First-principles data

InAl3As4 in No. 215, Au substitutional on Al (AuAl), an ordered alloy by G0W0@r2SCAN + r2SCAN relaxation energies (remark: spin-orbit coupling matters here, and is left out; less sure for a partly filled d or f shell; not converged with the cell's size; not checked against measurements) -> (-/2-) level relative to the valence band maximum 1.28 eV
zinc-blende gallium arsenide, pair made of a Ga-on-As antisite defect and an O substitutional on As (GaAs–OAs), in its lowest form at each charge by HSE06 hybrid DFT (remark: the spin is unsure) -> (+/0) level relative to the valence band maximum 0.32 eV, linear pressure coefficient of ε(+1/0) − E_VBM -21 meV/GPa, ∂(E_CBM − ε(+1/0))/∂P 139 meV/GPa
rhombohedral bismuth(III) selenide in No. 166, interstitial Pt atom (Pt_i) by HSE06 hybrid DFT (remark: a lower state may be missing; spin-orbit coupling matters here, and is left out; less sure for a partly filled d or f shell; a charge may not be stable; this method missed its lab check) -> (4+/2+) level relative to the valence band maximum 0.19 eV, (4+/2+) level's depth below the conduction band minimum 0.65 eV
diamond cubic silicon in No. 227, pair made of a substitutional Au dopant and an interstitial O atom (Au_Si–O_i), in its lowest form at each charge by HSE06 hybrid DFT -> (+/0) level relative to the valence band maximum 0.30 eV, linear pressure coefficient of ε(+1/0) − E_VBM 1 meV/GPa, ∂(E_CBM − ε(+1/0))/∂P -19 meV/GPa
α-quartz silica, pair made of a S substitutional on O and an interstitial F atom (S_O–F_i), in its lowest form at each charge by r2SCAN meta-GGA (remark: not checked against measurements) -> (0/-) level relative to the valence band maximum 2.87 eV, linear pressure coefficient of ε(0/-1) − E_VBM 3 meV/GPa, ∂(E_CBM − ε(0/-1))/∂P 90 meV/GPa
α-aluminum oxide in No. 167, pair made of a Ge substitutional on Al and a Zr substitutional on Al (GeAl–ZrAl), in its lowest form at each charge by r2SCAN meta-GGA (remark: not checked against measurements) -> (0/-) level relative to the valence band maximum 5.86 eV, linear pressure coefficient of ε(0/-1) − E_VBM 23 meV/GPa, ∂(E_CBM − ε(0/-1))/∂P 26 meV/GPa
hafnon (hafnium silicate), pair made of a N substitutional on O and a P substitutional on Si (NO–PSi), in its lowest form at each charge by r2SCAN meta-GGA (remark: not checked against measurements) -> (0/2-) level relative to the valence band maximum 5.33 eV, linear pressure coefficient of ε(0/-2) − E_VBM 28 meV/GPa, ∂(E_CBM − ε(0/-2))/∂P -3 meV/GPa
4H-SiC in P63mc, Ti on Si's site next to a vacancy of Si, on the hexagonal site of Si and the quasi-cubic site of Si, net spin 2 μB at charge -2 and 1 μB at charge -3 by r2SCAN meta-GGA (remark: this method missed its lab check) -> (2-/3-) level relative to the valence band maximum 2.25 eV, (2-/3-) level's depth below the conduction band minimum 0.35 eV